Simulation summary

silicon dangling bond with two Si neighbors and one O neighbor, near the interface between Si(001) and HfSiO4, 0.7 Å into the Si from interface 1, the upper (001) face of Si against HfSiO4, total charge +1, reaction: Si-H + H on an anion → bare Si + H2 / r2SCAN (remark: one path at one site in one model; the reactants have a lower arrangement; the same calculation in HSE06 missed its lab check) / forward activation energy 0.55 eV / energy of reaction (final minus initial state) 0.42 eV
Si dangling bond back-bonded to one Ge, one O and one Si near the interface of HfO2/SiO2 on Si0.75Ge0.25(001) pseudomorphically strained to Si, 0.6 Å into the Si0.75Ge0.25 from interface 1, the upper (001) face of Si0.75Ge0.25 against SiO2, total charge -1, reaction: Si-H + H in a bond of the channel → bare Si + H2 / r2SCAN (remark: one path at one site in one model; the bonds that change differ from those named; only one step of a longer route, starting from an intermediate; the same calculation in HSE06 missed its lab check) / forward activation energy 1.12 eV / reverse reaction barrier 0.75 eV / energy of reaction (final minus initial state) 0.37 eV
Si dangling bond (three O back bonds) near the SiO2/Si(001) interface (model 3), 3.6 Å into the amorphous SiO2 from interface 2, total charge 0, reaction: Si• + H2S → Si-SH + H / r2SCAN (remark: one path at one site in one model; not checked against measurements) / forward activation energy 0.14 eV / reverse reaction barrier 0.07 eV / energy of reaction (final minus initial state) 0.07 eV
arsenic dangling bond with two Ga back-bond neighbors near the interface between Al2O3 and As-terminated GaAs(001), 0.7 Å into the GaAs from interface 1, the upper As-terminated (001) face of GaAs against Al2O3, total charge 0, reaction: As-H → bare As + H on a nearby anion / HSE06 (remark: one path at one site in one model; not checked against measurements) / forward activation energy 1.47 eV
Ge DB backed by three Ge atoms near the Ge(001)/HfO2 interface, 0.7 Å into the Ge from interface 2, the lower (001) face of Ge against HfO2, total charge 0, reaction: Ge-H + H′2 → Ge-H′ + HH′ / HISS (remark: one path at one site in one model; an end point may not be fully relaxed; more than one step, with one saddle converged; the path dips below its start; not checked against measurements) / forward activation energy 1.44 eV
near-interface In-O bond (regular, non-defective) in the Al2O3/In0.5Ga0.5As(001) stack with the cation-terminated substrate, 0.5 Å into the amorphous Al2O3 from interface 1, the upper cation-terminated (001) face of In0.5Ga0.5As against Al2O3, total charge 0, reaction: among the atoms of In-O + H2, a step that breaks As-In, As-In, Ga-O, In-O and H-H and forms In-O, In-O, Ga-H and O-H / HISS (remark: one path at one site in one model; a more direct path may be much lower; not checked against measurements) / forward activation energy 0.67 eV
O vacancy near the amorphous HfO2/amorphous SiO2 interface, 0.3 Å into the amorphous SiO2 from interface 2, total charge +1, reaction: H in the O vacancy → the vacancy + H on a nearby anion / r2SCAN (remark: one path at one site in one model; not checked against measurements) / forward activation energy 2.35 eV
Ge dangling bond backed by two Si and one Ge near the interface of SiO2 on relaxed Si0.5Ge0.5(001), 1.4 Å into the Si0.5Ge0.5 from interface 1, total charge +1, reaction: Ge-H + H in a bond of the channel → bare Ge + H2 / HISS (remark: one path at one site in one model; the same calculation in HSE06 missed its lab check) / forward activation energy 0.92 eV / reverse reaction barrier 0.93 eV / energy of reaction (final minus initial state) -0.01 eV
O vacancy near the amorphous SiO2/β-Ga2O3(-201) interface, 0.4 Å into the amorphous SiO2 from interface 1, total charge 0, reaction: the O vacancy + H2 → 2 H on its cations / r2SCAN (remark: one path at one site in one model; not checked against measurements) / forward activation energy 0.42 eV / reverse reaction barrier 2.96 eV / energy of reaction (final minus initial state) -2.54 eV
Ge DB backed by three Ge atoms near the Ge(001)/GeO2 interface, 1.5 Å into the Ge from interface 2, total charge 0, reaction: Ge• + NH3 → Ge-NH2 + H / r2SCAN (remark: one path at one site in one model; the bonds that change differ from those named; the released atom ends up bonded, not free; not checked against measurements) / forward activation energy 1.34 eV
vacant O site near the boundary between Al2SiO5 and GaN(0001), 0.8 Å into the amorphous Al2SiO5 from interface 1, the Ga face, (0001), of GaN against Al2SiO5, total charge +2, reaction: H in the O vacancy + H on a nearby anion → the vacancy + H2 / HSE06 (remark: one path at one site in one model; the reactants have a lower arrangement; not checked against measurements) / forward activation energy 1.42 eV / energy of reaction (final minus initial state) 1.00 eV
silicon dangling bond with two Si neighbors and one O neighbor, near the interface between Si(001) and Al2O3, 0.6 Å into the Si from interface 1, the upper (001) face of Si against Al2O3, total charge 0, reaction: among the atoms of Si-H + HCl, a step that breaks Si-H and O-H and forms Si-Cl, Al-O and H-H / r2SCAN (remark: one path at one site in one model; a more direct path may be much lower; not checked against measurements) / forward activation energy 1.08 eV